Q: What does r²SCAN give for the neutral point defect V_Na in NaSr3RuO6 (R-3c, no. 167) (44-atom cell, from the pure elements) (remark: not the ground state; doubtful: two programs disagree under PBEsol)?
A: The formation enthalpy is 3.39 eV.

Q: What does PBEsol+U+SOC give for TbGa2 (P6/mmm, no. 191)?
A: The DOS within ~0.2 eV of E_F is 0.467 states/eV per atom, the maximum site-projected spin moment is 5.925 μ_B and the highest atom-resolved orbital moment m_L in absolute value is 1.457 μ_B.